Crystal & Symmetry & Theory & In 5p PDOS per atom integrated over occupied states & Te 5s PDOS per atom integrated over occupied states & Tellurium 5s band centre (filled states only, valence band top at zero) [eV] & Te 5p PDOS per atom integrated over occupied states & Tellurium 5p band centre (filled states only, valence band top at zero) [eV] \\
\hline
ZnScInTe$_{3}$ & P2$_{1}$/m & r2SCAN+rVV10 & 1.1 & 1.8 & -11.37 & 4.7 & -2.80 \\